Computed values

formula; space group; method; energy difference ΔE with respect to the Pnma phase [meV atom⁻¹]
Ni2In-type CaH2; P63/mmc; r²SCAN; 60.92